Ca2WO5 in C2 was studied in DFT-PBEsol, where its elastic Debye temperature θD equals 346.0 K.

Within DFT-PBEsol, Bi2Fe2O7 in #12 is found to have an elastic Debye temperature θD of 256.5 K, a N(E) within ~0.4 eV of EF of 0.242 states/eV per atom and a spin polarization ratio near the Fermi energy of 72.57 %.

Al4SnAs2Se in I-42m was studied in DFT-PBEsol, where its elastic Debye temperature θD equals 323.8 K.

Within hybrid DFT (HSE06), Ti4NiPd in Cmmm is found to have an elastic Debye temperature θD of 436.6 K.

Within DFT-PBEsol, Hf2NSe in #160 is found to have an elastic Debye temperature θD of 361.2 K.

Hf2N4TiZr in #25 was studied in DFT-PBEsol, where its elastic Debye temperature θD equals 604.0 K.

Within DFT-PBEsol, CaPb4Te5 in #139 is found to have an elastic Debye temperature θD of 190.1 K.

Within DFT-PBEsol, CaHSbZn in #166 is found to have an elastic Debye temperature θD of 320.0 K.

Y5Ta2O12 in C2/m was studied in SevenNet-l3i5 (machine-learned potential), where its elastic Debye temperature θD equals 434.4 K.

Within DFT-PBEsol, N2TaZr in #26 is found to have an elastic Debye temperature θD of 378.6 K.

CsFHg in #129 was studied in DFT-PBEsol, where its elastic Debye temperature θD equals 114.3 K.

Within DFT-PBEsol, I4InKRb2 in #10 is found to have an elastic Debye temperature θD of 113.9 K.

As4Ga2In3P in #44 was studied in PET-OMat-S (machine-learned potential), where its elastic Debye temperature θD equals 270.5 K.

Within DFT-PBEsol, AlPd2Sn3 in #224 is found to have an elastic Debye temperature θD of 228.2 K.

Within PET-OMat-S+D3(BJ) (machine-learned potential), BaSe3 in #63 is found to have an elastic Debye temperature θD of 131.8 K.

Within hybrid DFT (HSE06), HfMnTi4 in #12 is found to have an elastic Debye temperature θD of 440.1 K.

Cu3GaNiZr in #160 was studied in PET-OMat-S (machine-learned potential), where its elastic Debye temperature θD equals 326.6 K.

Li3PSe4 in #121 was studied in DFT-PBEsol, where its elastic Debye temperature θD equals 182.6 K.

Y4SbS3 in Cmmm was studied in DFT-PBEsol, where its elastic Debye temperature θD equals 361.5 K.

KLi2P in #166 was studied in DFT-PBEsol, where its elastic Debye temperature θD equals 387.2 K.

In experiments on Pd (phase not stated, 3-layer polytype), the Debye temperature is 275 K (calorimetric, Debye curve fitted where Cm = half of 3R). dhcp Pd was studied in PET-OMAD-S (machine-learned potential), where its elastic Debye temperature θD equals 224.7 K.

GeMo2Si3 in #99 was studied in DFT-PBEsol, where its elastic Debye temperature θD equals 693.1 K.

Al3As2P in #44 was studied in MACE-MPA-0+D3(BJ) (machine-learned potential), where its elastic Debye temperature θD equals 404.0 K.

CsScSe2 in #166 was studied in DFT-PBEsol, where its elastic Debye temperature θD equals 248.0 K.

AsGa4PSb2 in #160 was studied in DFT-PBEsol, where its elastic Debye temperature θD equals 296.7 K.

Within DFT-PBEsol, GeIn2S in #166 is found to have an elastic Debye temperature θD of 188.6 K.

Within DFT (r2SCAN), AgScSe2 in #113 is found to have an elastic Debye temperature θD of 268.1 K.

Within DFT (LDA), Al2SiTe in #122 is found to have an elastic Debye temperature θD of 337.2 K.

Within DFT-PBEsol, BrPSr2 in #141 is found to have an elastic Debye temperature θD of 253.5 K.

Zr5Te in C2/m was studied in DFT-PBEsol, where its elastic Debye temperature θD equals 220.8 K.

Within DFT-PBEsol, As2BaO8Ti in #12 is found to have an elastic Debye temperature θD of 395.9 K.

CuHfMgRu in #216 was studied in DFT-PBEsol, where its elastic Debye temperature θD equals 281.7 K.